Task: estimate the r²SCAN result for a Zn atom (bonded to 4 O; 3.61 Å from the defect) at an O vacancy (charge +2; the missing O was bonded to 1 In and 2 Ga; nearest metals Ga at 1.6 Å, Ga at 2.1 Å, In at 2.3 Å, In at 3.3 Å and Zn at 3.6 Å) in amorphous InGaZnO4 (cooled at 270 K/ps) (remark: such values missed their lab check; a learned potential made the glass; includes a lasting rearrangement of the glass).
Answer: nuclear quadrupole coupling constant C_Q of ⁶⁷Zn 20.3 MHz and EFG tensor asymmetry 0.32

Q: What does r2SCAN ΔSCF on r2SCAN+rVV10 geometries give for a Cl atom (in Cl2HfO; bonded to Hf; accepting an H bond from O; one of 2 alike) of the adsorbed product of the step O-HfCl3* + O → O-HfOCl2* + Cl (earlier: HfCl4 binds at O-H and loses Cl as HCl) on (101) surface of α-cristobalite SiO$_{2}$ with a single-silanol density of 4.9 nm⁻² (surface coverage 0.61 nm⁻²) (remark: not checked against measurements; the product may have lower forms)?
A: The E$_{B}$(Cl 2p3/2) − E$_{B}$(Cl 2p3/2, Cl bonded to Hf in HfCl$_{4}$ gas) is -1.07 eV, the Cl 2p3/2 binding-energy shift excluding final-state relaxation, relative to Cl bound to Hf in gaseous HfCl$_{4}$ is -0.49 eV and the Cl 2p3/2 final-state shift (screening part only) vs. Hf-bonded Cl in HfCl$_{4}$(g) is -0.58 eV.